amorphous phase of In-Ga-Zn-O with 1:3:6 cation stoichiometry, O atom (neighbours Ga at 1.83 Å (which has 4 O), Ga at 1.83 Å (4 O), Zn at 1.95 Å (4 O)), melt-quench model no. 5, without defects, 1 eV smearing, energy calibration from the experimental ZnO peak position by LAK with a full core hole on r2SCAN geometries (remark: not checked against measurements; a learned potential made the glass) => absolute height of the 1st of 2 peaks in the oxygen K-edge absorption spectrum 1.30 Mb, oxygen K-edge photoabsorption cross section at peak 2 of 2 0.39 Mb
amorphous phase of In-Ga-Zn-O with 1:4:1 cation stoichiometry, O atom (of a hydroxyl; neighbours Ga at 1.97 Å (which has 5 O), Ga at 2.03 Å (5 O); H at 0.976 Å; 0.98 Å from the defect) at interstitial H (charge +1; as a hydroxyl; nearest metals Ga at 2.5 Å, Ga at 2.5 Å, Ga at 2.7 Å, Ga at 2.7 Å and Ga at 2.8 Å), broadening width 1 eV, energies corrected to reproduce the experimental peak in ZnO by r2SCAN with half a core hole (remark: not checked against measurements; a learned potential made the glass) => absolute height of the 1st of 3 peaks in the oxygen K-edge absorption spectrum 1.14 Mb, oxygen K-edge photoabsorption cross section at peak 2 of 3 0.98 Mb, photoabsorption cross-section σ at the 3rd of 3 O K-edge peaks 1.03 Mb
amorphous In-Ga-O with In:Ga = 1:2, O atom (neighbours Ga at 1.96 Å (which has 5 O), Ga at 2.02 Å (5 O), In at 2.14 Å (5 O), Ga at 2.24 Å (6 O)), melt-quench model no. 1, without defects, 1 eV smearing, energy calibration from the experimental ZnO peak position by r2SCAN with a full core hole (remark: not checked against measurements; a learned potential made the glass) => absolute height of the 1st of 3 peaks in the oxygen K-edge absorption spectrum 1.38 Mb, oxygen K-edge photoabsorption cross section at peak 2 of 3 0.69 Mb, photoabsorption cross-section σ at the 3rd of 3 O K-edge peaks 0.41 Mb
low-density amorphous InGaZnO4 (5.53 g/cm³), O atom (neighbours Ga at 1.90 Å (which has 4 O), Ga at 1.97 Å (4 O), Zn at 2.09 Å (4 O), In at 2.36 Å (5 O)), melt-quench model no. 8, without defects, 1 eV smearing, energy calibration from the experimental ZnO peak position by r2SCAN with half a core hole (remark: not checked against measurements; a learned potential made the glass) => absolute height of the 1st of 2 peaks in the oxygen K-edge absorption spectrum 1.51 Mb, oxygen K-edge photoabsorption cross section at peak 2 of 2 0.65 Mb
amorphous In-Zn-O with In:Zn = 1:5, O atom (neighbours Zn at 2.02 Å (which has 4 O), Zn at 2.03 Å (4 O), Zn at 2.11 Å (4 O), In at 2.23 Å (5 O)), melt-quench model no. 3, without defects, 1 eV smearing, energy calibration from the experimental ZnO peak position by LAK with a full core hole on r2SCAN geometries (remark: not checked against measurements; a learned potential made the glass) => absolute height of the 1st of 3 peaks in the oxygen K-edge absorption spectrum 0.95 Mb, oxygen K-edge photoabsorption cross section at peak 2 of 3 0.70 Mb, photoabsorption cross-section σ at the 3rd of 3 O K-edge peaks 0.40 Mb
amorphous Ga-Zn oxide (Ga:Zn = 5:1), O atom (neighbours Ga at 1.82 Å (which has 5 O), Zn at 1.89 Å (4 O), Zn at 1.99 Å (3 O); 2.48 Å from the defect) at an O vacancy (charge 0; the missing O was bonded to 2 Ga and 2 Zn; nearest metals Zn at 1.6 Å, Ga at 1.6 Å, Zn at 2.2 Å, Ga at 2.3 Å and Ga at 3.2 Å), 1 eV broadening, energy scale calibrated to ZnO's measured peak by r2SCAN with half a core hole (remark: not checked against measurements; a learned potential made the glass) => absolute height of the 1st of 3 peaks in the oxygen K-edge absorption spectrum 1.36 Mb, oxygen K-edge photoabsorption cross section at peak 2 of 3 0.67 Mb, photoabsorption cross-section σ at the 3rd of 3 O K-edge peaks 0.48 Mb
amorphous Ga2O3, O atom (neighbours Ga at 1.81 Å (which has 4 O), Ga at 1.82 Å (5 O), Ga at 2.09 Å (6 O)), defect-free, quenched sample 8, 1 eV broadening, energy scale calibrated to ZnO's measured peak by r2SCAN with half a core hole (remark: not checked against measurements; a learned potential made the glass) => absolute height of the 1st of 3 peaks in the oxygen K-edge absorption spectrum 1.24 Mb, oxygen K-edge photoabsorption cross section at peak 2 of 3 0.83 Mb, photoabsorption cross-section σ at the 3rd of 3 O K-edge peaks 0.77 Mb
amorphous In-Zn-O with In:Zn = 1:1, O atom (neighbours Zn at 1.92 Å (which has 4 O), Zn at 2.00 Å (5 O), In at 2.09 Å (5 O), Zn at 2.16 Å (6 O)), melt-quench model no. 6, without defects, 1 eV smearing, energy calibration from the experimental ZnO peak position by r2SCAN with half a core hole (remark: not checked against measurements; a learned potential made the glass) => absolute height of the 1st of 2 peaks in the oxygen K-edge absorption spectrum 1.04 Mb, oxygen K-edge photoabsorption cross section at peak 2 of 2 1.17 Mb
amorphous In-Ga-O with In:Ga = 3:1, O atom (neighbours In at 2.10 Å (which has 5 O), In at 2.14 Å (5 O), In at 2.18 Å (5 O); 2.86 Å from the defect) at an O vacancy (charge +2; the missing O was bonded to 4 In; nearest metals In at 2.2 Å, In at 2.4 Å, In at 2.7 Å, In at 2.7 Å and In at 3.3 Å), broadening width 1 eV, energies corrected to reproduce the experimental peak in ZnO by r2SCAN with a full core hole (remark: not checked against measurements; a learned potential made the glass; includes a lasting rearrangement of the glass) => absolute height of the 1st of 3 peaks in the oxygen K-edge absorption spectrum 0.90 Mb, oxygen K-edge photoabsorption cross section at peak 2 of 3 0.73 Mb, photoabsorption cross-section σ at the 3rd of 3 O K-edge peaks 0.78 Mb
amorphous phase of In-Ga-Zn-O with 2:2:1 cation stoichiometry, O atom (neighbours Ga at 1.95 Å (which has 5 O), Ga at 2.05 Å (5 O), In at 2.19 Å (5 O), In at 2.29 Å (6 O)), melt-quench model no. 7, without defects, 1 eV smearing, energy calibration from the experimental ZnO peak position by LAK with a full core hole on r2SCAN geometries (remark: not checked against measurements; a learned potential made the glass) => absolute height of the 1st of 3 peaks in the oxygen K-edge absorption spectrum 1.23 Mb, oxygen K-edge photoabsorption cross section at peak 2 of 3 0.68 Mb, photoabsorption cross-section σ at the 3rd of 3 O K-edge peaks 0.59 Mb
amorphous Ga-Zn-O with Ga:Zn = 1:5, O atom (neighbours Zn at 1.96 Å (which has 4 O), Zn at 1.97 Å (4 O), Zn at 2.04 Å (4 O), Zn at 2.05 Å (4 O)), melt-quench model no. 6, without defects, 1 eV smearing, energy calibration from the experimental ZnO peak position by r2SCAN with half a core hole (remark: not checked against measurements; a learned potential made the glass) => absolute height of the 1st of 3 peaks in the oxygen K-edge absorption spectrum 1.35 Mb, oxygen K-edge photoabsorption cross section at peak 2 of 3 0.56 Mb, photoabsorption cross-section σ at the 3rd of 3 O K-edge peaks 0.64 Mb
amorphous phase of In-Ga-Zn-O with 1:1:4 cation stoichiometry, O atom (of a hydroxyl; neighbours Zn at 2.03 Å (which has 4 O), Zn at 2.12 Å (5 O), In at 2.14 Å (5 O); H at 0.995 Å; 1.0 Å from the defect) at interstitial H (charge +1; as a hydroxyl; nearest metals Zn at 2.4 Å, Zn at 2.4 Å, Zn at 2.4 Å, Zn at 2.6 Å and In at 2.7 Å), broadening width 1 eV, energies corrected to reproduce the experimental peak in ZnO by r2SCAN with a full core hole (remark: not checked against measurements; a learned potential made the glass; includes a lasting rearrangement of the glass) => absolute height of the 1st of 3 peaks in the oxygen K-edge absorption spectrum 1.06 Mb, oxygen K-edge photoabsorption cross section at peak 2 of 3 1.21 Mb, photoabsorption cross-section σ at the 3rd of 3 O K-edge peaks 0.42 Mb